| compound | system | theory | alloy formation energy referenced to the corresponding SnGeSe₂ and SnGeTe₂ sheets [meV atom⁻¹] |
|---|---|---|---|
| Sn₂Ge₂TeSe₃ | two-dimensional structure | r2SCAN+rVV10 | 29.45 |